The band of the umbrella of SiH3 bonded to Ge (one mode per cell) at the reacting site after the step SiH3CH3(g) → SiH3* + CH3* (at the two atoms of one dimer (bare Ge and bare Ge)) on otherwise H-covered Si(001)-2×1 (2.4 nm² cell) was studied in r²SCAN+rVV10 (remark: not checked against measurements; this method's intensities are noisy on Si and Ge, and weak ones by twofold or more; the product may have lower forms), where its surface-normal component of the infrared intensity per cell equals 130 km/mol.

An isolated 0.22 nm thick (110) slab of Mo (space group Im-3m, No. 229) (1 ML, T = 300 K, I ∥ [1-1-1]) was studied in RPBE on rescaled r²SCAN geometries (remark: not checked against measurements; the relaxation wasn't fully converged; functionals differ widely on its moments), where its ballistic conductance per unit width G/W equals 10.6 G₀/nm, its Sharvin conductance per unit area equals 3.68 ×10¹⁵ S/m², its bulk-normalized ballistic conductance per area equals 3.01 and its σ/σ$_{bulk}$ (same constant τ) equals 2.48.

Within HSE06 on r²SCAN geometries, a Ga atom (bonded to 4 O; 3.25 Å from the defect) at an O vacancy holding one H (charge -1; as H on metal; the missing O was bonded to 1 Ga and 2 Zn; nearest metals Zn at 1.6 Å, Ga at 1.6 Å, Zn at 2.2 Å, Zn at 2.6 Å and In at 3.3 Å) in amorphous oxide with a metal composition of In:Ga:Zn = 2:1:1 (remark: such values missed their lab check; a learned potential made the glass; the structure isn't a minimum in HSE06; it may ionize in a larger cell; metals trap two of the electrons, and in HSE06 such forms are almost never as stable as charge +1; the sign means little, as η is near 1) is found to have a C_Q(⁷¹Ga) of 10.3 MHz.

Within rev-vdW-DF2, EtCp/CoSi(100) (Co/Si-terminated) (surface cell area 1.17 nm²) is found to have an electron work function at a surface coverage of 0.9 nm⁻² of 4.31 eV, a mean Bader partial charge summed over each adsorbate, at 0.9 adsorbates per square nanometer of -0.61 e, an electron work function at a surface coverage of 1.7 nm⁻² of 4.09 eV, a mean Bader partial charge summed over each adsorbate, at 1.7 adsorbates per square nanometer of -0.65 e, an electron work function at a surface coverage of 2.6 nm⁻² of 4.07 eV and a mean Bader partial charge summed over each adsorbate, at 2.6 adsorbates per square nanometer of -0.64 e.

N$_\text{O}$–V$_\text{Al}$ in alpha-Al$_{2}$O$_{3}$ (charge -3, spin 1/2, about C1 symmetry, nucleus: Al with 5 O at 1.85 to 2.00 Å and 1 N at 1.89 Å, 1.89 Å from the atom with the most spin) was studied in r²SCAN on HSE06 geometries, where its ²⁷Al quadrupolar coupling constant equals -6.00 MHz and its integrated spin magnetization in the atom's Voronoi volume equals -0.003 electrons.

Tetrakis(dimethylamido)hafnium adsorbed on a full inhibitor layer of butanal (bound by butanal + H* → C4H9O*; 3.0 per nm²) on hydroxylated monoclinic ZrO$_{2}$(-111) with 4.5 bridging OH nm⁻² (in-plane cell area 1.33 nm², pressure of the gas 10 Pa) was studied in transition-state theory on rev-vdW-DF2//r²SCAN+rVV10 (remark: not checked against measurements; with estimated vibrations), where its log10 θ$_{eq}$ of the intact molecule at 250 °C, neglecting reactions equals -9.7.

Within r2SCAN, Bi-doped Si$_{3}$Ge (P-4m2, 1.5×10²¹ cm⁻³, 4.17% of Si sites substituted) (ordered alloy, periodic array of neutral dopants, site beside 2 Si and 2 Ge, at the undoped r2SCAN lattice, site symmetry mm2, no spin-orbit coupling) (remark: the same calculation in HSE06 missed its lab check; another form is close in energy, and other methods may prefer it) is found to have a computed carrier-induced bandgap shift at matched electron density (undoped host, uniform neutralising background) of -0.006 eV.

HCOOH adsorbed on TiN(111), with a full layer of O in the places of the next N, and H on one O in three (coverage 1.08 per nm², intact) was studied in vdW-DF2 (remark: not checked against measurements; an idealized termination), where its adsorption energy (negative if bound) equals -0.77 eV.

the gas-phase ion-pair formation e⁻ + SiH2BrI → SiHBrI⁺ + H⁻ + e⁻ was studied in r²SCAN-D4//ωB97X-D3(BJ) (remark: not checked against measurements), where its minimum energy thermochemically required for the reaction at 0 K equals 10.45 eV.

Within LAK on r²SCAN geometries, an O atom (bonded to 2 In and 2 Ga at 1.94 to 2.21 Å) in non-crystalline In-Ga oxide of metal composition In:Ga = 1:2 (quenched structure 1, no defects) (remark: such values missed their lab check; a learned potential made the glass) is found to have a ¹⁷O NMR quadrupolar coupling parameter C_Q of 1.73 MHz.

Within r2SCAN, an O atom (bonded to 3 In and 1 Zn; 3.63 Å from the defect) at interstitial H (charge -1; as a hydroxyl; nearest metals In at 2.5 Å, Zn at 2.7 Å, In at 2.7 Å, In at 2.8 Å and Zn at 3.1 Å) in amorphous oxide with a metal composition of In:Ga:Zn = 3:1:1 (remark: such values missed their lab check; a learned potential made the glass; it may ionize in a larger cell; metals trap two of the electrons, and in HSE06 such forms are almost never as stable as charge +1) is found to have a ¹⁷O NMR quadrupolar coupling parameter C_Q of 1.90 MHz and an asymmetry η$_{Q}$ of the quadrupole coupling tensor of 0.45.

Within r²SCAN+rVV10, a surface Ru atom (bonded to H and 9 Ru, and to C of the adsorbate; level with the adsorbate-free surface's top heavy atom) beside reacted 3-hexyne (turned into C6H11 (with H from the slab, on H and Ru)) on ruthenium (0001) bearing a complete H adlayer in the fcc positions (coverage 0.99 × 10¹⁴ cm⁻²) (remark: other products may be lower) is found to have a Ru-H bond distance of 1.82 Å, a shortest Ru–Ru bond length of 2.61 Å, a longest Ru–Ru bond of 2.76 Å and a Ru–C bond length to the adsorbate of 2.17 Å.

Within r2SCAN, a Ga atom (bonded to 4 O; 2.80 Å from the defect) at interstitial H (charge -1; as a hydroxyl; nearest metals Ga at 2.4 Å, Zn at 2.5 Å, Zn at 2.5 Å, Ga at 2.8 Å and In at 3.0 Å) in amorphous oxide with a metal composition of In:Ga:Zn = 1:4:1 (remark: such values missed their lab check; a learned potential made the glass; it may ionize in a larger cell; metals trap two of the electrons, and in HSE06 such forms are almost never as stable as charge +1) is found to have a C_Q(⁷¹Ga) of 19.2 MHz and an asymmetry η$_{Q}$ of the quadrupole coupling tensor of 0.47.

Within ωB97M-V//ωB97X-D3(BJ), the gas-phase fragmentation reaction [SiF(OH)]⁺ → [OH]⁺ + SiF (remark: not checked against measurements) is found to have a dissociation energy (T = 0 K) of 8.62 eV.

Within r²SCAN+rVV10, a 4-atom Mo cluster on bare monoclinic HfO2(-111) (lowest heaped or upright form) is found to have a minimum Mo–Mo distance within the cluster of 2.19 Å, a shortest bond length to surface O of 2.16 Å, a sum of the Bader charges of the cluster atoms of 0.63 e, a sum of the Hirshfeld spin moments of the cluster atoms of 1.6 Bohr magnetons and a binding energy of the cluster to the surface, relative to the free cluster in the same frozen geometry (positive if bound) of 6.38 eV.

Within r²SCAN+rVV10, a single Re adatom on Re(0001) (remark: this method missed its lab check on metal adatoms) is found to have an adatom binding energy relative to the free atom (negative = bound) of -6.212 eV.

The reaction Si-N + H2 → Si-H + H-N of one molecule with one Si-N bond in hydrogenated amorphous silicon nitride (SiN:H) with 20% H (modelled as Si44N62H26) (at one 1.78 Å bond picked for a low product, with the attacked Si bonded to 4 N, and the leaving N to 3 Si at angles of 124° and 124° to the bond, with the molecule beside it, before it reacts) was studied in r²SCAN+rVV10 (remark: the glass is a bond-switching model), where its Bader effective charge of the Si being attacked equals 3.04 e, its q$_{Bader}$(leaving N) equals -2.28 e, its Bader charge on the attacking H atom of the molecule equals 0.02 e and its transferred-H Bader charge equals -0.03 e.

Within r2SCAN, one Ir interstitial in FSG (SiOF) with 7% F (q = +3 e, Fermi level in mid-gap, arithmetic mean over the global-minimum sites of the cells) (remark: not checked against measurements; the glass is a bond-switching model) is found to have a solution energy relative to bulk Ir of 12.23 eV and a solution energy relative to a free Ir atom of 5.13 eV.

the reaction Rh(cod)(Cp)* + H* → Rh(cod)* + CpH* on Rh(211) (cod: 1,5-cyclooctadiene) was studied in harmonic transition-state theory on rev-vdW-DF2 (remark: this method missed its lab check on barriers; the saddle is only one stage's, and another may be higher; a lower path, on which other bonds change too, may exist; DFT didn't follow the whole path), where its log10 of the forward rate coefficient in s⁻¹ per surface site at 200 °C, for unit coverages of the reactants equals 2.0, its log10 of the forward rate coefficient in s⁻¹ per surface site at 300 °C, for unit coverages of the reactants equals 4.0, its log10 of the forward rate coefficient in s⁻¹ per surface site at 400 °C, for unit coverages of the reactants equals 5.3 and its 300 °C reverse rate constant per site at unit coverages, log10(k/s⁻¹) equals -6.8.

Within r²SCAN-D4//PBE0-D3(BJ), the gas-phase reaction Te(OiPr)2 + H2O → Te(OH)(OiPr) + iPrOH (remark: not checked against measurements) is found to have an enthalpy change of the reaction at 298 K of 12.3 kJ mol⁻¹.

a bilayer of α-In2Se3-type In2S3 (fourfold side down) in AbBcA CaAbC stacking (sites lettered from the bottom, anions in capitals) was studied in optB86b-vdW (remark: not checked against measurements; rough, as the gap is nearly or fully closed; a layer's own planes slip at some shifts, so it may keep its form only by symmetry), where its vacuum-aligned VBM (upper-side vacuum) equals -7.157 eV and its conduction band minimum relative to the top vacuum level equals -7.144 eV.

Within r²SCAN+rVV10//rev-vdW-DF2, Al(C2H5)3 adsorbed on Al/Ni-terminated NiAl(110) precovered with 3.2 C2H5 per nm² (0.94 nm² cell) (remark: the same calculation in rev-vdW-DF2 missed its lab check on clean surfaces) is found to have an adsorption energy E$_{ads}$ (negative = bound) of -1.37 eV and an adsorption energy relative to that on the clean surface (positive = destabilized) of 0.00 eV.

the Zr-Ga compound Zr$_{2}$Ga (space group I4/mcm, No. 140) was studied in r²SCAN + Boltzmann transport with electron-phonon scattering (remark: this method missed its lab check), where its ρ$_{a}$(295 K), phonon-limited equals 47.9 uOhm cm, its electron-phonon resistivity at 295 K along [001] equals 25.2 uOhm cm, its phonon-limited electrical resistivity at 295 K from the direction-averaged conductivity equals 36.8 uOhm cm and its phonon-limited electron mean free path at 295 K, calculated as ρλ divided by the phonon-limited resistivity equals 3.26 nm.

Within DD-RSH-CAM, interstitial W in α-AlF3 (space group R-3c) (remark: a lower state may be missing; not converged with the cell's size; spin-orbit coupling matters here, and is left out; less sure for a partly filled d or f shell; a charge may not be stable; the host's gap may be too wide; this method missed its lab check) is found to have a transition level ε(+/0) measured from the VBM of 10.21 eV and a transition level ε(+/0) measured down from the CBM of 5.31 eV.

Al (space group Fm-3m, No. 225) ((110) biaxial tension, equal in-plane strains, zero out-of-plane normal stress) was studied in r2SCAN (remark: past the first instability in r2SCAN), where its mean in-plane true stress σ$_{∥}$ (biaxial ε = 14%) equals 12.2 GPa, its mean in-plane true stress σ$_{∥}$ (biaxial ε = 16%) equals 12.5 GPa, its mean in-plane true stress σ$_{∥}$ (biaxial ε = 18%) equals 12.6 GPa, its mean in-plane true stress σ$_{∥}$ (biaxial ε = 20%) equals 12.6 GPa and its mean in-plane true stress σ$_{∥}$ (biaxial ε = 22%) equals 12.4 GPa.

AlMe2Cl adsorbed on AlN(0001), with three F for every four top Al atoms (coverage 1.00 per nm², reacted: split into AlC2H6 (on Al and F) and Cl (on Al), 1 Al-Cl bond opened) was studied in r²SCAN+rVV10 (remark: not checked against measurements; the slab has an unscreened polarization field; counts from the monomer, though the vapour can be largely dimers; other products may be lower), where its reactive chemisorption energy, gas-phase reference (negative = exothermic) equals -3.95 eV.

interstitial O at the coincidence interface of RuAl(110) with Ti(0001) (one solute atom per 1.26 nm², matched at 10:18 surface cells, rotated by 5.3°, Ti strained by -2.2% and -4.2%) was studied in RPBE (remark: the same calculation in r2SCAN missed its lab check; an idealized interface, with no sites tried inside the Ti; a lower, rearranged form isn't counted; the conductor would break within itself first), where its Rice-Wang change in work of separation per solute atom, solute on the RuAl fracture surface (negative if embrittling) equals 0.95 eV.

Within rev-vdW-DF2, Si-terminated IrSi(011) slab (axes b < a < c) carrying adsorbed CH$_{4}$ is found to have a zero-point energy change on adsorption (ΔZPE) of 0.02 eV, a net Bader charge of the adsorbate of -0.02 e, an adsorption-induced work function change at a coverage of one adsorbate per 1.57 nm² of -0.03 eV and a highest-frequency harmonic mode of the adsorbate of 3050 cm⁻¹.

An O atom (of a hydroxyl; neighbours In at 2.08 Å (which has 6 O), In at 2.20 Å (5 O); H at 0.971 Å; 0.97 Å from the defect) at interstitial H (charge +1; as a hydroxyl; nearest metals Ga at 2.4 Å, Zn at 2.5 Å, In at 2.5 Å, Zn at 2.7 Å and In at 2.7 Å) in amorphous In-Ga-Zn oxide (In:Ga:Zn = 4:2:3) was studied in HSE06 ΔSCF on r²SCAN geometries (remark: a learned potential made the glass; without the cell's charged background, about 0.2 eV higher per unit of positive charge), where its O 1s core-level shift (CLS) from the mean O binding energy in the pristine film equals 1.50 eV.

Within RPBE//rev-vdW-DF2, the reaction Me-amd* → CH3NC(CH2)NCH3* + H* on Si-terminated CoSi2(111) (Me-amd: N,N'-dimethylacetamidinate) (remark: not checked against measurements) is found to have a ΔE$_{rxn}$ (species adsorbed separately) of 0.51 eV.

Within r²SCAN-D4//ωB97X-D3(BJ), an intermediate of the gas-phase oxidative addition Ru(Me-amd)2(CO) + H2 → RuH2(Me-amd)2(CO) (singlet, with both the old and the new bonds; Me-amd: N,N'-dimethylacetamidinate) (remark: not checked against measurements) is found to have a H$_{rel}$ (298 K, separated reactants as zero) of -64.6 kJ mol⁻¹.

Within r²SCAN with spin–orbit coupling, the Ni-Ga compound Ni$_{2}$Ga$_{3}$ (space group P-3m1, No. 164) (remark: not checked against measurements) is found to have a S$_{F}$, summed over both spins of 23.0 Å⁻², a mean Fermi velocity v$_{F}$ of 8.30 ×10⁵ m/s and a Fermi-level DOS per atom of 0.266 states/(eV atom).